Crystal & Space group & System & Functional & Isomer shift (IS) at the Ru site relative to Ru metal [mm/s] & Ru Mössbauer quadrupole coupling constant e²qQ [mm/s] & Ruthenium electric field gradient (Vzz) [×10²¹ V/m²] & Electric field gradient asymmetry η at the ruthenium nucleus \\
\hline
Al2GaGe2RuSc3 & Amm2 & Mössbauer signal from 99Ru nuclei & DFT-r2SCAN & -0.21 & 0.12 & 1.56 & 0.90 \\
Ru4Sn6Y & I-42m & Mössbauer signal from 99Ru nuclei & DFT-r2SCAN & -0.50 & 0.42 & 5.45 & 0.23 \\